{"formula": "fluorinated monoclinic HfO2(-111) surface (18.3 F/nm²)", "case": "surface Hf atom (bonded to 4 F and 4 O; 2.3 Å below the adsorbate-free surface's top heavy atom) beside intact adsorbed MoO2Cl2, surface concentration Γ = 0.76 nm⁻²", "xc": "PBEsol ΔSCF on r2SCAN+rVV10 geometries", "remark": "its lab check passed, but had no case like this; the surface is metastable, as it has a lower form; a bond of the surface opens; less sure for a transition metal in a compound", "Hf 4f7/2 chemical shift referenced to the substrate's own Hf 4f7/2 line [eV]": 1.03}
{"formula": "Hf vacancy on Si-terminated C49 HfSi2(021)", "case": "non-reconstructed surface", "xc": "RPBE + transition-state theory with r2SCAN vibrations", "remark": "the same calculation in r2SCAN missed its lab check on pure metals' adatoms; its lowest form is Si vacancy plus Hf vacancy plus Si adatom; a lower path may exist; a lower form of the defect may exist; another, rearranged cut of this plane is lower; this ideal face wouldn't be stable in equilibrium", "decimal logarithm of the defect diffusivity in cm²/s for surface migration across [100] at 300 °C": -28.1, "log10 of the surface mass-transport diffusivity δD (cm³/s) at 100 °C across [100], stoichiometric crystal": -63.6, "log10 of the surface mass-transport diffusivity δD (cm³/s) at 300 °C across [100], stoichiometric crystal": -44.0, "log10 of the surface mass-transport diffusivity δD (cm³/s) at 400 °C across [100], stoichiometric crystal": -38.6}
{"formula": "tetragonal PTO", "case": "point defect Sb_Pb", "xc": "r2SCAN with HSE06 band edges", "remark": "a charge may not be stable; such peaks were too low in GaN; this method missed its lab check on levels", "luminescence band maximum for radiative capture of a hole by the defect with charge 0 [eV]": 2.20}
{"formula": "unsupported (110) nanosheet comprising 6 cationic layers of t-ZrO2 (P42/nmc)", "case": "indexing cell: 3.6 × 3.6 × 5.2 Å, surface substitution: O → 2 Cl, count on each face: 1 per 26 Å² cell", "xc": "PBEsol on r2SCAN+rVV10 geometries", "remark": "not checked against measurements; it may have no barrier to the lower form; only metastable", "specific surface energy (mean of both faces, relative to the crystal and free HCl and H2O at 0 K) [J/m2]": 0.98, "formation energy relative to bulk monoclinic P21/c and gas-phase HCl and H2O at 0 K [meV per cation]": 348.3, "reaction energy ΔEr of the pristine film with HCl, releasing H2O, per O replaced by 2 Cl (negative if favourable) [eV]": -1.395, "absolute vacuum-level difference between the two surfaces [eV]": 0.03}